Within PBEsol, the band of the C-C stretch of CH bonded to two C and Hf (the lower in wavenumber of 2 such; 2 modes per cell) at the reacting site after the step O-Hf(C5H5)2Cl* + H2O → O-Hf(C5H5)2(OH)* + HCl (earlier: HfCp2Cl2 binds at O-H and loses Cl as HCl) on α-cristobalite SiO$_{2}$(101) surface with 4.9 single silanol groups per nm² (cell area 1.6 nm²) (remark: not checked against measurements; another conformer than in r2SCAN+rVV10; the product may have lower forms) is found to have an infrared intensity (per cell, field normal to the surface) of 7.6 km/mol.